Computed values

When AuBaSeF in P4/nmm is calculated with LDA (VWN), the theoretical minimum direct energy gap is 0.263 eV.
We ran r2SCAN on RbGeAs in P3m1 and found that its electron effective mass is 0.21 m_e.
When TiRuPtAl in P4mm is calculated with HSE06, the density of states within about 0.2 eV of the Fermi energy is 0.248 states/eV per atom and the ⟨vF⟩ is 5.977 10⁵ m/s.
We ran r2SCAN on La2SSeH2 in P-3m1 (in the Y2SSeH2 lattice) (remark: without LO-TO splitting) and found that its highest phonon wavenumber at q = 0 (without LO–TO splitting) is 1337 cm-1.
We ran HSE06 on Hf3In3Al2 intermetallic in P-62m and found that its volume is 20.6 A^3/atom.
When MgScHf2N (magnesium scandium hafnium nitride) in P4/mmm is calculated with r²SCAN+SOC, the theoretical energy band gap is 0.00 eV.
We ran r2SCAN on C3Ge3Si2 in Pmm2 and found that its density of states within about 0.2 eV of the Fermi energy is 0.106 states/eV per atom.
When Sr3AsClBr2 in P4/mmm is calculated with PBEsol, the elastic stiffness constant C13 is 8.43 GPa, the elastic stiffness constant C33 is 80.07 GPa, the elastic stiffness constant C44 is 13.70 GPa, the Poisson's ratio (Voigt–Reuss–Hill average) is 0.241, the speed of sound (longitudinal, polycrystalline) is 3.984 km/s and the shear sound speed (polycrystalline) is 2.327 km/s.
When Bi2Zn3Sr3Na3As in Imm2 is calculated with r2SCAN, the volume is 28.0 A^3/atom.
We ran r2SCAN on KNaC2N2 in C2/c and found that its average ε∞ is 2.104 and its directionally averaged long-wavelength refractive index is 1.450. In experiments on KNaC2N2 (phase not stated), the refractive index is 1.465 (at 589 nm).
We ran PBEsol on Cd2HgZn3S6 (cadmium mercury zinc sulfide) in P3m1 (biaxially strained by +2% in the (10-10) plane, cell otherwise fixed) and found that its theoretical minimum direct energy gap is 0.655 eV.
We ran MACE-MPA-0+D3(BJ) (machine-learned potential) on Ba2ScBiO6 (barium scandium bismuth oxide) in R-3 and found that its enthalpy of formation is -2.67 eV per atom.